Calculated properties

With B2GP-PLYP-D3(BJ)//ωB97X-D3(BJ), we obtain for the gas-phase ion-pair formation e⁻ + Rh(CO) → Rh⁻ + CO⁺ + e⁻ (remark: not checked against measurements; an atom's spin-orbit lowering may be too small) a thermochemical threshold at 0 K of 15.40 eV.

With B2GP-PLYP-D3(BJ)//ωB97X-D3(BJ), we obtain for the gas-phase dissociative electron attachment e⁻ + Pd(OAc) → Pd + OAc⁻ (remark: not checked against measurements) a thermochemical threshold at 0 K of -0.39 eV.

With CCSD(T)//ωB97X-D3(BJ), we obtain for the gas-phase dissociative ionization e⁻ + SiHMe(OEt)2 → SiMe(OEt)2⁺ + H + 2 e⁻ (remark: not checked against measurements) a thermochemical threshold at 0 K of 9.83 eV.

Calculations on the gas-phase dissociative electron attachment e⁻ + ZrH2Cl2 → ZrHCl2⁻ + H with ωB97M-V//ωB97X-D3(BJ) (remark: not checked against measurements; a ground state's spin is unsure) yield a thermochemical threshold at 0 K of 1.69 eV.